Calculated properties

Formula & Symmetry & System & Functional & Remark & N(E) within ~0.2 eV of E$_{F}$ [states/eV per atom] \\
\hline
Hf$_{2}$RhAu$_{3}$ & P4mm & (1 1 0) facet, 4.9 Å slab & HSE06 & doubtful & 0.447 \\
ThNiAl & P$\bar{6}$2m & (10$\bar{1}$0) facet, 18.0 Å slab & HISS+SOC & - & 0.398 \\